Simulation summary

* trigonal Cl6 Cs1 Dy1 Mg1 (#149): r2SCAN+rVV10 shifted to the HSE06 gap refractive index at long wavelengths 1.62, electronic permittivity 2.62, refractive index at 589 nm 1.64, birefringence at long wavelengths 0.005, birefringence at 589 nm 0.006, Abbe number 45
* tetragonal F6 K1 Mn1 Rb2 (#87): r2SCAN+U shifted to the HSE06 gap refractive index at long wavelengths 1.46, electronic permittivity 2.12, refractive index at 589 nm 1.47, birefringence at long wavelengths 0.043, birefringence at 589 nm 0.046, Abbe number 73
* rhombohedral B2 Br8 Cs1 Li1 (#148): r2SCAN+rVV10 shifted to the HSE06 gap refractive index at long wavelengths 1.83, electronic permittivity 3.34, refractive index at 589 nm 1.86, birefringence at long wavelengths 0.009, birefringence at 589 nm 0.009, Abbe number 39
* cubic calcium ferrite (CaFe₂O₄) (#227): r2SCAN+U shifted to the HSE06 gap refractive index at long wavelengths 2.07, electronic permittivity 4.30, refractive index at 589 nm 2.16, Abbe number 15, onset of direct absorption at 1 per μm 3.48 eV, calculated onset above band gap 0.05 eV
* orthorhombic Ga1 O3 V1 (#63): r2SCAN+U shifted to the HSE06 gap refractive index at long wavelengths 2.07, electronic permittivity 4.29, refractive index at 589 nm 2.12, birefringence at long wavelengths 0.071, birefringence at 589 nm 0.079, Abbe number 31
* tetragonal O4 Rh1 Ta1 (#109): r2SCAN shifted to the HSE06 gap refractive index at long wavelengths 2.51, electronic permittivity 6.29, refractive index at 589 nm 2.65, birefringence at long wavelengths 0.071, birefringence at 589 nm 0.063, Abbe number 12
* C16H16O5 (P21): r2SCAN+rVV10 shifted to the HSE06 gap refractive index at long wavelengths 1.76, electronic permittivity 3.09, refractive index at 589 nm 1.81, birefringence at long wavelengths 0.203, birefringence at 589 nm 0.253, Abbe number 18
* Ba2MgUS6 (P21/c): r2SCAN+rVV10 shifted to the HSE06 gap refractive index at long wavelengths 2.51, electronic permittivity 6.29, refractive index at 589 nm 2.83, birefringence at long wavelengths 0.015, birefringence at 589 nm 0.029, onset of direct absorption at 1 per μm 2.48 eV